Crystal	Symmetry	System	Theory	Remark	Density of states within about 0.4 eV of the Fermi energy [states/eV per atom]
PdTeSe	#164	superlattice with a 4 + 4 repeat	r²SCAN+D3(BJ)+SOC	-	0.423
MoPdNi2Ge2	#99	-	HSE06	doubtful: the average over energy may be far from the value at the Fermi level itself, and can even change the other way	0.485